LiYPCl (R3m), +2.25% biaxial strain in the (0001) plane | LDA | directional harmonic mean hole mass ⟨1/mh*⟩⁻¹: 2.727 m_e
ScGe2SbTe5 (P3m1), +1% biaxial strain in the (10-10) plane, other dimensions held | rev-vdW-DF2 | directional harmonic mean hole mass ⟨1/mh*⟩⁻¹: 0.169 m_e | energy relative to the unstrained structure: 1.655 meV/atom | half-trace of the in-plane stress tensor (compression negative): 0.923 GPa
smithsonite (ZnCO3), +0.75% biaxial strain in the (0001) plane | GGA-PBEsol | directional harmonic mean hole mass ⟨1/mh*⟩⁻¹: 1.652 m_e | energy relative to the unstrained structure: 0.825 meV/atom | half-trace of the in-plane stress tensor (compression negative): 2.136 GPa
HfSn3S8, freestanding sheet | LDA | directional harmonic mean hole mass ⟨1/mh*⟩⁻¹: 0.347 m_e